First-principles data

Calculations on Li3Ho3Bi4 (I-43d) with PBE yield a D_calc of 9.17 g cm⁻³ and an E_compound − E_competing phases of 205 meV/atom. With r2SCAN+U, we obtain for rhombohedral CrVMo2O6 (R-3, No. 148) a D_calc of 5.94 g cm⁻³ and an E_compound − E_competing phases of 0 meV/atom. Calculations on trigonal Ti2TaGeB4 (P3m1, No. 156) with r2SCAN yield a D_calc of 7.68 g cm⁻³, an E_compound − E_competing phases of 58 meV/atom, a cohesive energy of 6.62 eV/atom and a DOS(EF) of 0.27 per eV per atom. With PBE, we obtain for GdNiSn (Pnma) a D_calc of 8.82 g cm⁻³, an E_compound − E_competing phases of -77 meV/atom, a cohesive energy of 4.53 eV/atom and a DOS(EF) of 0.69 per eV per atom. Calculations on tetragonal PtHfTe (P4/nmm, No. 129) with r2SCAN yield a D_calc of 12.98 g cm⁻³, an E_compound − E_competing phases of 158 meV/atom, a cohesive energy of 5.70 eV/atom and a DOS(EF) of 0.26 per eV per atom. Calculations on monoclinic YTi6Cl16 (P2/m, No. 10) with r2SCAN+rVV10 yield a D_calc of 2.95 g cm⁻³, an E_compound − E_competing phases of 25 meV/atom, a cohesive energy of 4.41 eV/atom and a DOS(EF) of 0.28 per eV per atom. Calculations on hexagonal CaBeSi (P6_3/mmc, No. 194) with PBE yield a D_calc of 2.25 g cm⁻³, a cohesive energy of 3.74 eV/atom and a DOS(EF) of 0.28 per eV per atom. Calculations on AcCuS2 (P21/c) with r2SCAN yield a D_calc of 6.43 g cm⁻³, an E_compound − E_competing phases of 15 meV/atom and a cohesive energy of 5.02 eV/atom. With r2SCAN+rVV10, we obtain for Tl5Te3 (I4/mcm) a D_calc of 9.19 g cm⁻³, an E_compound − E_competing phases of -28 meV/atom, a cohesive energy of 2.75 eV/atom and a DOS(EF) of 0.31 per eV per atom. In the lab, it shows a density of 9.29 g/cm³ (Cr5B3 type, X-ray density, X-ray diffraction). Calculations on rhombohedral Na3CoF6 (R-3, No. 148) (non-spin-polarized) with r2SCAN+U yield a D_calc of 3.19 g cm⁻³. With r2SCAN, we obtain for Ta3Os (Fm-3m) a D_calc of 18.25 g cm⁻³, an E_compound − E_competing phases of 68 meV/atom, a cohesive energy of 8.30 eV/atom and a DOS(EF) of 0.42 per eV per atom. With r2SCAN, we obtain for tetragonal Y2BiAs (I4_1/amd, No. 141) a D_calc of 6.80 g cm⁻³, an E_compound − E_competing phases of 62 meV/atom, a cohesive energy of 4.76 eV/atom and a DOS(EF) of 0.10 per eV per atom. With r2SCAN, we obtain for Ba4Hf3S10 (I4/mmm) a D_calc of 5.28 g cm⁻³, an E_compound − E_competing phases of 9 meV/atom and a cohesive energy of 5.51 eV/atom. With r2SCAN+U, we obtain for trigonal TiSiO4 (P3_121, No. 152) a D_calc of 2.52 g cm⁻³ and an E_compound − E_competing phases of 86 meV/atom. Calculations on monoclinic LiAu2I3 (C2/m, No. 12) with r2SCAN+rVV10 yield a D_calc of 6.61 g cm⁻³, an E_compound − E_competing phases of 49 meV/atom and a cohesive energy of 2.71 eV/atom. Calculations on orthorhombic CsVO2 (Pnma, No. 62) with PBE+U yield a D_calc of 4.49 g cm⁻³. With r2SCAN, we obtain for tetragonal Fe3Ge (I4/mmm, No. 139) a D_calc of 8.18 g cm⁻³, an E_compound − E_competing phases of 48 meV/atom, a cohesive energy of 4.50 eV/atom and a DOS(EF) of 0.57 per eV per atom. With r2SCAN+rVV10, we obtain for cubic Rb2SnI6 a D_calc of 4.58 g cm⁻³, an E_compound − E_competing phases of 11 meV/atom and a cohesive energy of 2.54 eV/atom. With r2SCAN, we obtain for monoclinic Rb3MnO3 (C2/m, No. 12) a D_calc of 4.28 g cm⁻³ and a cohesive energy of 3.62 eV/atom. With PBE, we obtain for RbTlS (I-4m2) a D_calc of 4.19 g cm⁻³, an E_compound − E_competing phases of 79 meV/atom and a cohesive energy of 2.60 eV/atom. With r2SCAN+U+rVV10, we obtain for corundum-type Co2O3 a D_calc of 6.54 g cm⁻³ and an E_compound − E_competing phases of 32 meV/atom. As measured, Co2O3 (phase not stated) has a density of 5.18 g/cm³ (given as specific gravity). With r2SCAN+U, we obtain for monoclinic LiFeSiO4 (Pc, No. 7) a D_calc of 3.04 g cm⁻³ and an E_compound − E_competing phases of 70 meV/atom. With r2SCAN, we obtain for bridgmanite (MgSiO3) (Pnma, No. 62) a D_calc of 4.10 g cm⁻³, an E_compound − E_competing phases of 201 meV/atom and a cohesive energy of 5.85 eV/atom. Experiment gives it a density of 4.11 g/cm³ (perovskite, 298 K). With r2SCAN, we obtain for Ba2LaPaO6 (Fm-3m) a D_calc of 6.64 g cm⁻³, an E_compound − E_competing phases of 85 meV/atom and a cohesive energy of 6.63 eV/atom.